First-principles data

When the band of the bend of CH bonded to two C and Ru (mixed with the C-C stretch of CH bonded to two C and Ru; the highest in wavenumber of 5 such; 3 modes per cell) at the reacting site after the step RuCp2 → C10H9Ru* + H* (RuCp2 dissociates at a C-H bond of a ring) on Ru(0001)-(2×2)-O (hcp hollow, 1/4 ML) (1.0 nm² cell) is calculated with DFT-PBEsol (remark: such values missed their lab check in r2SCAN+rVV10; the product may have lower forms), the harmonic vibrational frequency (intensity-weighted average) is 1391 cm^-1.